monoclinic Sr12Lu23InO48 (Cm, monoclinic) was studied in r2SCAN, where its net spin moment equals 0.0 Bohr magnetons per atom.